Calculated properties

According to revTPSS, TaPd2Pt [P4/mmm, tetragonal] (on the lattice of VPd2Pt) has an electronic density of states near the Fermi level (within about 0.2 eV) of 1.331 states/eV per atom and a mean Fermi velocity ⟨vF⟩ of 2.447 10⁵ m/s. According to HSE06, Ba2PtAu [Amm2, orthorhombic] (at 3 GPa) has an electronic density of states near the Fermi level (within about 0.2 eV) of 0.497 states/eV per atom and a mean Fermi velocity ⟨vF⟩ of 5.502 10⁵ m/s. At the PBEsol level, TaVSi2As2 [P4mm] shows an electronic density of states near the Fermi level (within about 0.2 eV) of 0.264 states/eV per atom, a VRH shear modulus G of 111.5 GPa, a Hill-averaged Young's modulus of 273.5 GPa, a single-crystal elastic constant C11 of 303.0 GPa, a single-crystal elastic constant C12 of 109.0 GPa and a single-crystal elastic constant C13 of 83.59 GPa. According to r2SCAN, Ti4PdAg3 [P4/mmm, tetragonal] (on the lattice of Sc4PdAg3) has an electronic density of states near the Fermi level (within about 0.2 eV) of 0.881 states/eV per atom, a spin polarization P close to the Fermi level of 13.98 % and a largest single-site spin moment (m_max) of 1.236 μ_B. At the OFR2 level, NiCuAg3 [Cm] (at 16 GPa) shows an electronic density of states near the Fermi level (within about 0.2 eV) of 0.388 states/eV per atom. At the HISS level, Ti4MoAl [P4/mmm, tetragonal] shows an electronic density of states near the Fermi level (within about 0.2 eV) of 0.900 states/eV per atom. At the PBEsol level, CdPbAs2 [P-4m2, tetragonal] shows an electronic density of states near the Fermi level (within about 0.2 eV) of 0.158 states/eV per atom, a mean Fermi velocity ⟨vF⟩ of 4.306 10⁵ m/s, a VRH shear modulus G of 17.59 GPa, a Hill-averaged Young's modulus of 47.20 GPa, a single-crystal elastic constant C11 of 76.00 GPa and a single-crystal elastic constant C12 of 31.58 GPa. According to optB86b-vdW, ordered Sn0.375Ge0.625 [R3m, rhombohedral] has an electronic density of states near the Fermi level (within about 0.2 eV) of 0.114 states/eV per atom. At the LDA (VWN) level, Nb8Tl [Fmmm, orthorhombic] shows an electronic density of states near the Fermi level (within about 0.2 eV) of 0.982 states/eV per atom. According to HSE06, BePbSb2 [I-42d, tetragonal] (-1% biaxial strain in the (100) plane) has an electronic density of states near the Fermi level (within about 0.2 eV) of 0.039 states/eV per atom, an energy relative to the unstrained structure of 1.523 meV/atom and an avg. in-plane stress (+ = tension) of -0.842 GPa. According to PBEsol, Ni3Sb [Pm-3m, cubic] has an electronic density of states near the Fermi level (within about 0.2 eV) of 0.898 states/eV per atom and a mean Fermi velocity ⟨vF⟩ of 2.697 10⁵ m/s. At the r2SCAN+SOC level, ordered Mg0.5Cd0.5PtIn [P-4m2, tetragonal] (+2% biaxial strain in the (001) plane, other dimensions held) shows an electronic density of states near the Fermi level (within about 0.2 eV) of 0.420 states/eV per atom.